Calculated properties

With r2SCAN meta-GGA, we obtain for an O vacancy in the near-interface region of Al-doped HfO2/SiO2 on Si(001) (0.8 Å into the amorphous SiO2 from interface 2, the first interface of SiO2 with HfO2, total charge 0, reaction: Si-Si + a free H atom → Si• + H-Si, or a bridge of H) (remark: one path at one site in one model; may include a change elsewhere in the stack; not checked against measurements) an energy of the transition state relative to the neutral site alone and a free H atom of 0.01 eV and an energy of the final state relative to the neutral site alone and a free H atom of -0.94 eV.